{"formula": "otherwise clean Al0.5Ga0.5N(10-10)", "case": "reaction CH3* + H* → CH4(g) (recombinative desorption) at two bonded surface atoms (Ga-CH3 and N-H), 1.27 nm² cell", "xc": "RPBE//r²SCAN+rVV10", "remark": "not checked against measurements; one random arrangement of the alloy", "reaction energy (to the separated products) [eV]": 1.10, "reaction energy (to the adsorbed products, before desorption) [eV]": 1.21, "desorption energy of the gaseous product [eV]": -0.11}